## gas-phase reaction Bi(SiH₃)⁻ → Bi + SiH₃⁻
ωB97M-V//ωB97X-D3(BJ) results
remark: not checked against measurements
fragmentation energy at 0 K: 2.24 eV